Calculated properties

An In atom (bonded to 5 O; 3.33 Å from the defect) at an O vacancy holding one H (charge +1; as H on metal; the missing O was bonded to 1 In, 1 Ga and 1 Zn; nearest metals Zn at 1.8 Å, In at 2.0 Å, Ga at 2.8 Å, Zn at 3.0 Å and Zn at 3.3 Å) in amorphous InGaZnO4 of low density (5.24 g/cm³) was studied in r²SCAN (remark: such values missed their lab check, which had only other elements; a learned potential made the glass; the structure isn't a minimum in HSE06), where its quadrupole coupling C_Q of ¹¹⁵In equals -168 MHz and its field-gradient asymmetry η equals 0.20.